First-principles data

r2SCAN+rVV10 with HSE06 band edges predicts that P-6m2 MoP(10-11) on P63/mmc BN(0001) (remark: this method failed a lab check: a barrier's change between two metals on one substrate) has an E$_c$ − E$_F$ at the interface of 2.49 eV and an E$_F$ − E$_v$ at the interface of 3.02 eV.
r2SCAN+rVV10 with HSE06 band edges predicts that P6$_3$mc AlN (11$\bar{2}$0) deposited on Pnma SrCO$_3$ (101) has a ΔE$_v$ (AlN relative to SrCO$_3$) of 2.11 eV and a ΔE$_c$ (AlN relative to SrCO$_3$) of 1.36 eV.